Computed values

SbScSr [I4/mmm, No. 139]; MACE-MPA-0 (machine-learned potential) (remark: without LO-TO splitting); highest-frequency Γ mode without LO–TO splitting: 158 cm⁻¹
F2Rb [I4/mmm, No. 139], +3% uniaxial strain along [100], other dimensions held; AM05 (remark: without LO-TO splitting); highest-frequency Γ mode without LO–TO splitting: 412 cm⁻¹
C5Mo2TaW2 [P3m1, No. 156]; PBEsol (remark: without LO-TO splitting); highest-frequency Γ mode without LO–TO splitting: 735 cm⁻¹
CrFeV4 [P4/mmm, No. 123], +2% biaxial strain in the (001) plane; HSE06 (remark: without LO-TO splitting); highest-frequency Γ mode without LO–TO splitting: 366 cm⁻¹
Al5As4Ga2Sb3 [R3m, No. 160]; r2SCAN (remark: without LO-TO splitting); highest-frequency Γ mode without LO–TO splitting: 376 cm⁻¹
CrTa2V2W [P4mm, No. 99]; PET-OMat-S (machine-learned potential) (remark: without LO-TO splitting); highest-frequency Γ mode without LO–TO splitting: 292 cm⁻¹
AlCNW [P3m1, No. 156]; PET-OMat-S (machine-learned potential) (remark: without LO-TO splitting); highest-frequency Γ mode without LO–TO splitting: 724 cm⁻¹
F6SnSr [P312, No. 149]; PBEsol (remark: without LO-TO splitting); highest-frequency Γ mode without LO–TO splitting: 570 cm⁻¹
AlInSb2 [P-4m2, No. 115]; HSE06 (remark: without LO-TO splitting); highest-frequency Γ mode without LO–TO splitting: 326 cm⁻¹
AuBaGaLa [F-43m, No. 216]; PET-OMat-S (machine-learned potential) (remark: without LO-TO splitting); highest-frequency Γ mode without LO–TO splitting: 112 cm⁻¹
SrIn2O4 (strontium indium oxide) [Ama2, No. 40]; r2SCAN (remark: without LO-TO splitting); highest-frequency Γ mode without LO–TO splitting: 650 cm⁻¹
layered hexagonal MgMoN2, +2.4% biaxial strain in the (11-20) plane; r2SCAN (remark: without LO-TO splitting); highest-frequency Γ mode without LO–TO splitting: 759 cm⁻¹
Au2Nb [I4/mmm, No. 139]; r2SCAN (remark: without LO-TO splitting); highest-frequency Γ mode without LO–TO splitting: 189 cm⁻¹
Mn5SbAs4 [Immm]; r2SCAN (remark: without LO-TO splitting); highest-frequency Γ mode without LO–TO splitting: 254 cm⁻¹
CaCdHf2O6 [Imm2]; r2SCAN (remark: without LO-TO splitting); highest-frequency Γ mode without LO–TO splitting: 803 cm⁻¹
Ag4GePd4 [I4/mmm, No. 139]; PBEsol (remark: without LO-TO splitting); highest-frequency Γ mode without LO–TO splitting: 196 cm⁻¹